HSE06 on r2SCAN geometries predicts that an O atom (bonded to 2 Ga and 2 Zn; 2.85 Å from the defect) at an O vacancy (charge 0; the missing O was bonded to 2 Ga and 1 Zn; nearest metals Ga at 1.5 Å, Ga at 1.6 Å, Zn at 2.4 Å, Zn at 3.1 Å and Ga at 3.2 Å) in amorphous Ga-Zn oxide (Ga:Zn = 2:1) (remark: such values missed their lab check; a learned potential made the glass) has a quadrupole coupling C_Q of ¹⁷O of -2.97 MHz.
r2SCAN+rVV10 predicts that the etch step *Ga + *NH2 + HBr(g) → *Ga-Br + NH3(g) (HBr turning NH2 into NH3; once the site has reacted with 2 HBr) on pristine GaN(10-10) (periodic slab with a lateral area of 0.99 nm²) has a length of the new Ga-Br bond in the product of 2.42 Å.
PBEsol on r2SCAN+rVV10 geometries gives (Ga, Cl) co-doped rutile TiO2 with 1 Ga replacing Ti and 1 Cl replacing O in 16 formula units (most stable configuration found, cell and ions fully relaxed, Cm symmetry, ideal rutile axes (a ≤ b)) (remark: not checked against measurements; the rutile cell can't hold a distortion that may lower it) a mean Born effective charge of O along a of -2.85 e, a mean Born effective charge of O along b of -2.85 e, a mean Born effective charge of O along c of -3.58 e, a mean Born effective charge of Cl along a of -1.29 e, a mean Born effective charge of Cl along b of -1.29 e and a mean Born effective charge of Cl along c of -1.46 e.
PBEsol ΔSCF on HSE06 geometries gives an O atom (bonded to 3 Al at 1.77 to 2.01 Å; 4.1 Å from the defect's centre; 4.1 Å into the amorphous Al2O3 from the other interface) at an O vacancy (charge +2; 5.2 Å into the amorphous Al2O3 from the interface) in a stack of amorphous Al2O3 on amorphous InGa3Zn2O8 (remark: atoms' shifts narrowly missed their lab check; one small model of the interface) a core-level O 1s binding-energy shift (relative to the same atom without the defect) of 1.83 eV, an initial-state part of the O 1s shift (relative to the same atom without the defect) of 1.77 eV and a final-state (screening) part of the O 1s shift (relative to the same atom without the defect) of 0.06 eV.
r²SCAN predicts that a Ga atom (neighbours O at 1.83, 1.84 and 1.91 Å; H at 1.58 Å; nearest metal Ga at 3.04 Å; 1.58 Å from the defect) at an O vacancy with one H 3.4 Å away (charge 0; as H on metal; the missing O was bonded to 3 Ga; the metals nearest to the vacant site are Ga at 2.2 Å, Ga at 2.4 Å, Ga at 2.6 Å, Ga at 3.1 Å and Ga at 3.3 Å) in amorphous Ga2O3 (remark: not checked against measurements; a learned potential made the glass; this method's Ga and In couplings were 30 to 70% too small in two measured radicals; the isotropic part lacks core polarization; this form is never the stable one in HSE06) has an isotropic ⁶⁹Ga hyperfine coupling of 11.0 MHz, a principal ⁶⁹Ga hyperfine value (smallest in size) of 5.5 MHz, a principal ⁶⁹Ga hyperfine value (middle in size) of 5.6 MHz and a principal ⁶⁹Ga hyperfine value (largest in size) of 22.0 MHz.
PBE0-D3(BJ)/SMD//B3LYP-D4 predicts that H3O⁺-mediated Ta–O bond hydrolysis in TaO(OH)2–OTaO(OH)2 (Ta2O5 cluster model) in aqueous solution (hydrolysis in 1 M etchant with 2 extra explicit solvent waters) (remark: this method missed its lab check; the change with temperature is unreliable; rough, as its top isn't a saddle; the metal has fewer neighbors than in many solids, so may react far more easily than its film; the metal may hold too few waters; ωB97M-V's barriers on metals are below measured ones; forms with a further bridge, which can be much lower, were left out) has a log10 of the Eyring rate per bond in s⁻¹ (80 °C, 1 mol/L of etchant) of 5.7 and a log10 of the Eyring rate per bond in s⁻¹ (160 °C, 1 mol/L of etchant) of 7.0.
r2SCAN on r2SCAN+rVV10 geometries gives a surface Si atom (bonded to 2 Si and Ge, and to O of the adsorbate; 2.8 Å below the adsorbate-free surface's top heavy atom) beside reacted RuO4 (split into O2Ru (on Ge and Si), O (on Si) and O (on Ge and Si)) on (100) surface of Si0.5Ge0.5 with each dimer capped by OH at silicon and H at germanium, the groups alternating sides along the row (adsorption density 0.82 nm⁻²) (remark: one random arrangement of the alloy; other products may be lower) a Bader charge of Si (ground state) of 0.74 e and a Bader charge of Si (with the core hole, counting its charge) of -0.11 e.
r²SCAN predicts that a substitutional yttrium impurity at the lanthanum site neighboring a substitutional hafnium impurity at the lanthanum site in hexagonal La2O3 (lowest-energy configuration for each charge state) (remark: not checked against measurements) has a lowest principal value of the elastic dipole (positive if it expands the crystal) (charge +1, Fermi level at the valence band top) of -14.8 eV, a middle principal value of the elastic dipole (positive if it expands the crystal) (charge +1, Fermi level at the valence band top) of -13.3 eV and a highest principal value of the elastic dipole (positive if it expands the crystal) (charge +1, Fermi level at the valence band top) of -3.1 eV.
r²SCAN predicts that a Zn atom (bonded to 4 O; 3.22 Å from the defect) at an O vacancy holding two H (charge +2; as one H on metal and a hydroxyl; the missing O was bonded to 2 Ga and 1 Zn; nearest metals Ga at 1.8 Å, Ga at 1.9 Å, Zn at 2.6 Å, Zn at 3.2 Å and Ga at 3.4 Å) in amorphous In-Ga-Zn oxide (In:Ga:Zn = 1:3:6) (remark: not checked against measurements; a learned potential made the glass; without the cell's charged background, about 0.2 eV higher per unit of positive charge; with the core hole its sign may differ) has an initial-state Zn 1s binding-energy shift (relative to its element's mean in the defect-free film) of -0.34 eV and an initial-state Zn 1s binding-energy shift (relative to the same atom without the defect) of -0.12 eV.
PBEsol predicts that the band of the C-H stretch of CH bonded to two C and Ru (the lower in wavenumber of 2 such; 2 modes per cell) at the reacting site after the step Ru(chd)(CO)3 → Ru(chd)(CO)2* + CO (chd = 1,3-cyclohexadiene) on β-Si3N4(0001) with 6.0 NH2 and 6.0 NH per nm² (1.5 nm² cell) (remark: the product may have lower forms) has a mean length of the stretching bonds of 1.098 Å.
r²SCAN gives Au on Ni's site in Ni2Al3 (P-3m1) a Bader charge of Au of -3.03 e, a magnetic moment of Au of 0 μB, a relaxation volume of 9.4 Å³, a shortest Au-Al distance of 2.47 Å and a shortest Au-Ni distance of 2.78 Å.
harmonic transition-state theory on optB88-vdW//rev-vdW-DF2 predicts that RhCl(PF3)2* + Al* → Rh(PF3)2* + AlCl* on Rh(111) predosed to 11.4 Al per nm² (simulation cell of 1.57 nm² in the surface plane) (remark: the same calculation in rev-vdW-DF2 missed its lab check on clean surfaces' barriers; the surface itself rearranges; the layer rearranges into a lower form than its reference; an adsorbed state may be short-lived; it may split as it lands; the layer has a lower arrangement that the search missed; the layer rearranges into a higher form than its reference, and a lower one may exist; the search may have missed a lower arrangement of the layer; no saddle, as the path falls straight to the products; may be too fast, as any rise to the separated fragments isn't counted) has a log10 of the forward rate constant in s⁻¹ (200 °C, per site at unit coverages) of 10.5, a log10 of the forward rate constant in s⁻¹ (300 °C, per site at unit coverages) of 10.9 and a log10 of the forward rate constant in s⁻¹ (400 °C, per site at unit coverages) of 11.1.
transition-state theory on rev-vdW-DF2//r2SCAN+rVV10 predicts that the reaction F* + H* → HF(g) (recombinative desorption) at two neighbouring top atoms (C-F and C-H) on (000-1) surface of 4H-SiC with H adsorbed on the remaining sites (periodic cell with a 0.98 nm² cross section) (remark: r2SCAN+rVV10 missed its lab check on barriers; a spin crossing wasn't calculated) has a log10 of the rate constant of crossing the barrier in s⁻¹ (1100 °C) of 5.0, a log10 of the rate constant of crossing the barrier in s⁻¹ (1350 °C) of 6.6 and a log10 of the rate constant of crossing the barrier in s⁻¹ (1600 °C) of 7.7.
r2SCAN+rVV10 predicts that the C2H6 + bare rutile SnO2(110) system (molecular adsorption, coverage 0.78 nm⁻²) has a shortest bond from adsorbate H to surface Sn of 2.37 Å, a largest change in C-H bond length on adsorption of 0.015 Å and a largest change in C-C bond length on adsorption of 0.002 Å.
LC-ωPBE-D3(BJ)/SMD//B3LYP-D4 with no outer waters predicts that the aqueous conversion of [Bi(C10H12N2O8)(H2O)2]⁻ (dodecahedral, singlet, ligand bound by 2 amine N and 4 carboxyl O) to [Bi(C10H12N2O8)(H2O)]⁻ (capped trigonal prismatic, singlet, ligand bound by 2 amine N and 4 carboxyl O) (balanced by liquid water; ligand, in any protonation state: ethylenediaminetetraacetate) (remark: not checked against measurements) has a standard Gibbs energy change at 25 °C of -10.2 kJ/mol.
r2SCAN+rVV10 predicts that the etch step *AlF + HF(g) → *AlF-F + H (on 1 N) (HF splitting its H-F bond) on AlN(0001) with F:Al(top) = 3:4 (at a site with one Al that starts bonded to F at 1.67, N at 1.91, N at 1.93 and N at 1.93 Å, 1.00 nm² cell) (remark: the polar slab has an unscreened field; the saddle covers only a later part of the step; charges from the smooth valence density) has a total Bader charge of the atoms that came from the gas (at the transition state) of -0.15 e.
r2SCAN on r2SCAN+rVV10 geometries predicts that a Mg atom (in C5H5MgO3; bonded to C, and to 3 O of the surface) of the adsorbed product of the step O-Mg(C5H5)* + O3 → O-Mg(C5H5O3)* (earlier: MgCp2 binds at O-H and loses Cp as CpH) on MgO(111) after surface hydroxylation, with 13.1 OH/nm² in bridging positions (adsorption density 1.09 nm⁻²) (remark: the product may have lower forms) has a Bader charge of Mg (ground state) of 1.62 e, a Bader charge of Mg (with the core hole, counting its charge) of 2.10 e and an adsorbate's gain of Bader electrons with the core hole (which overstates the charge transfer) of 0.24.
r2SCAN ΔSCF on r2SCAN+rVV10 geometries predicts that a C atom (bonded to 2 H, C and S) of intact adsorbed EtSH on pristine anatase TiO2(101) (adsorption density 0.86 nm⁻²) (remark: its lab check passed, but had no case like this) has a core-level C 1s binding energy (from the vacuum level of the adsorbate-free surface, calibrated to one measured line) of 291.04 eV.
ωB97X-D3(BJ) gives gaseous Hf(NHMe)(NMe2)3⁺ (doublet, cation of: tris(dimethylamido)(methylamido)hafnium) a zero-point energy of 8.149 eV.
r2SCAN-D4//ωB97X-D3(BJ) gives the reaction of Sn(OH)2Cl2 with H2O to form Sn(OH)3Cl and HCl in the gas phase (remark: the same calculation in ωB97M-V missed its lab check on activation energies; the saddle lies below the separated products) an activation enthalpy at 298 K (from separated reactants, singlet path) of 21.2 kJ/mol.
CCSD(T)//ωB97X-D3(BJ) predicts that InCl2⁻ formation through loss of neutral NC4H8 in DEA to gaseous InCl2(NC4H8) (ligand: pyrrolidino) (remark: not checked against measurements) has a thermochemical threshold energy at 0 K of -0.90 eV.
r²SCAN predicts that an O atom (bonded to 4 Zn; 3.42 Å from the defect) at an O vacancy (charge +2; the missing O was bonded to 2 In and 2 Zn; nearest metals In at 2.2 Å, Zn at 2.2 Å, In at 2.3 Å, Zn at 2.8 Å and Zn at 3.4 Å) in amorphous indium zinc oxide with an atomic In:Zn ratio of 1:2 (remark: such values missed their lab check; a learned potential made the glass) has a quadrupole coupling C_Q of ¹⁷O of -3.32 MHz and a field-gradient asymmetry η of 0.77.
RPBE//r2SCAN+rVV10 predicts that the etch step (*Si)2(*SiCl)SiCl + ClF(g) → (*Si)2SiClF + *SiCl2 (ClF breaking the Si-Si dimer bond) on Si(100)-(2×1), with one Cl on each dimer atom (1.18 nm² cell) (remark: r2SCAN+rVV10 missed its lab check on barriers; a lower path may exist; for an etchant aimed at that atom, though a free one may go elsewhere) has an activation barrier (from the adsorbed state) of 0.97 eV, a transition-state energy (relative to the separated reactants) of 1.08 eV and an overall barrier (largest rise from any state to a later one) of 1.08 eV.
r²SCAN gives an O atom (bonded to 1 Ti at 2.00 Å and 2 Hf at 2.00 to 2.04 Å; 4.1 Å from the defect's centre; 2.0 Å into the amorphous HfO2 from the electrode's outer plane) at a C vacancy (2.0 Å into the electrode from the electrode's outer plane) in a stack of amorphous HfO2 film with Ti3AlC(001) top and bottom electrodes (remark: one small model of the interface; the stack's own moments are left out) a Bader charge of O (ground state) of -1.36 e and a gain of electrons on the atom with a core hole (in the bands within about 1 eV of the Fermi level) of -0.03.